- trigonal Mo$_{2}$SeTe$_{3}$ (P-3m1, #164), P-3m1 order with 20% unlike pairs: rev-vdW-DF2 (remark: doubtful) harmonic average of the effective mass of holes over crystal directions 1.545 m0
- triclinic H$_{2}$TeO$_{3}$ (P1, #1), at 10 GPa: r2SCANh calculated minimum direct band gap 4.700 eV
- orthorhombic Sc$_{5}$InN$_{6}$ (Cmmm, #65): PBEsol length of lattice vector a 4.497 angstrom, unit cell dimension b 13.51 angstrom, c-axis lattice parameter 4.496 angstrom, density ρ 5.151 g/cm3, mean NN distance 2.218 angstrom, minimum first-shell distance around Sc 2.168 angstrom
- rutile (titanium(IV) oxide): LDA (remark: doubtful) m$_{e}$* 0.79 m0 [lab value: TiO2 (anatase, I41/amd): electron mass = 1 m_e (approximate)]
- monoclinic Mo$_{4}$S$_{3}$Se$_{3}$Te$_{2}$ (Pm, #6): PBE+D3(BJ) minimum first-shell distance around Te 2.702 angstrom, longest Te–neighbour distance in the first coordination sphere 2.712 angstrom
- monoclinic EuCaMn$_{4}$P$_{4}$ (P2/m, #10), -0.8% biaxial strain in the (001) plane: PBE (remark: doubtful) N(E) within ~0.2 eV of E$_{F}$ 0.690 states/eV per atom, spin polarisation in the vicinity of the Fermi level 24.72 %
- monoclinic Fe$_{2}$MnNi (P2/m, #10): SCAN N(E) within ~0.2 eV of E$_{F}$ 0.958 states/eV per atom, average v$_{F}$ 2.505 10⁵ m/s, spin polarisation in the vicinity of the Fermi level -32.43 %, maximum spin magnetic moment on a single atom 3.012 μB
- orthorhombic W$_{2}$MoO$_{9}$ (Cmmm, #65), +3% biaxial strain in the (001) plane, other dimensions held: PBE calculated band gap 0.17 eV
- trigonal Hg$_{2}$Zn$_{2}$S$_{3}$Se (P3m1, #156): PBEsol (remark: without LO-TO splitting) highest optical phonon frequency at Γ 323 cm^-1
- tetragonal palladium monoselenide (PdSe) (P4$_{2}$/m, #84): rSCAN N(E) within ~0.4 eV of E$_{F}$ 0.180 states/eV per atom
- tetragonal Ca$_{2}$ZrSnO$_{6}$ (P4/mmm, #123), at 5 GPa: PBE change in cell volume -3.006 %
- SnGeSe$_{2}$, two-dimensional structure, +1.2% biaxial strain in its plane: PBE (remark: doubtful: the k-points may have missed a band edge, or a crossing of bands) calculated minimum direct band gap 1.329 eV
- orthorhombic CdZn$_{2}$S$_{3}$ (Imm2, #44), -0.5% biaxial strain in the (100) plane: Stillinger-Weber (force field) volume 21.2 A^3/atom
- LuEu4Hg24 (I-43m): PBE+U length of lattice vector a 11.61 angstrom
- trigonal GaB$_{2}$N$_{2}$Sb (P3m1, #156): LAK N(E) within ~0.2 eV of E$_{F}$ 0.130 states/eV per atom
- trigonal K$_{2}$AgBr$_{3}$ (P-3m1, #164): PET-MAD-S 1.6 (machine-learned potential) elastic constant C$_{44}$ 12.20 GPa, ν$_{H}$ 0.349, longitudinal wave velocity of the polycrystalline aggregate 2.921 km s⁻¹, transverse acoustic velocity v$_{T}$ in polycrystalline form 1.408 km s⁻¹, elastic Debye temperature θ$_{D}$ 149.6 K
- rhombohedral Pb$_{4}$S$_{3}$Se (R-3m, #166), at 3 GPa: PW91 calculated band gap 0.40 eV
- PtSn4-type IrSn$_{4}$: PBE N(E) within ~0.2 eV of E$_{F}$ 0.415 states/eV per atom
- monoclinic TaW$_{2}$Mo$_{3}$ (Pm, #6), -1.5% uniaxial strain along [100]: PBE N(E) within ~0.2 eV of E$_{F}$ 0.449 states/eV per atom
- CrGaO3 (R32): PBEsol net magnetization 0.00 Bohr magnetons per atom
- CrNbSe$_{4}$, two-dimensional structure, -1.2% biaxial strain in its plane: PW91 (remark: doubtful: the cell's symmetry or starting geometry may have kept it from a lower structure) N(E) within ~0.2 eV of E$_{F}$ 0.399 states/eV per atom, spin polarisation in the vicinity of the Fermi level 9.56 %, maximum spin magnetic moment on a single atom 2.421 μB, energy difference ΔE with respect to the unstrained lattice 2.674 meV per atom, mean normal membrane stress (tension positive) -0.335 N/m
- orthorhombic HfZr$_{2}$N$_{3}$ (Cmcm, #63): PET-OMat-S (machine-learned potential) volume 12.0 A^3/atom
- tetragonal Ba$_{2}$PbNbO$_{6}$ (P4/mmm, #123): PBEsol heat of formation -2.50 eV atom⁻¹
- zincblende SiSn: GW (G0W0 from LDA) calculated band gap 0.93 eV
- cubic Na$_{4}$MgFe$_{3}$F$_{12}$ (Im-3m, #229): r2SCAN net magnetization 0.60 Bohr magnetons per atom
- orthorhombic LiFeF$_{3}$ (Cmc2$_{1}$, #36): LDA length of lattice vector a 2.717 angstrom, unit cell dimension b 14.81 angstrom, c-axis lattice parameter 4.845 angstrom, density ρ 4.080 g/cm3, mean NN distance 1.914 angstrom, minimum first-shell distance around F 1.858 angstrom
- inverse spinel magnesium gallium oxide (Imma, #74): GLLB-SC m$_{e}$* 0.32 m0
- PtCo7Ge7Si (Cm), -1% biaxial strain in the (010) plane: PBE (remark: doubtful) N(E) within ~0.4 eV of E$_{F}$ 0.589 states/eV per atom
- tetragonal WIrCoAl (P4mm, #99): SevenNet-0 (machine-learned potential) (remark: doubtful: it relaxed to a cell whose proportions differ from the given one's by over 8%) lowest Γ-point phonon frequency excluding acoustic modes (imaginary reported as negative) 74.82 cm^-1
- tetragonal Hf$_{5}$C$_{2}$N$_{3}$ (I4/mmm, #139), +2.4% uniaxial strain along [001], other dimensions held: PET-OMat-S (machine-learned potential) energy difference ΔE with respect to the unstrained lattice 9.490 meV per atom, uniaxial normal stress (compression negative) 10.06 GPa
- orthorhombic AuCuSnBi (Pmm2, #25): PBE N(E) within ~0.2 eV of E$_{F}$ 0.412 states/eV per atom
- trigonal CrTiTaN$_{3}$ (P-3m1, #164): LDA N(E) within ~0.4 eV of E$_{F}$ 0.485 states/eV per atom, spin polarisation in the vicinity of the Fermi level 3.21 %, maximum spin magnetic moment on a single atom 1.697 μB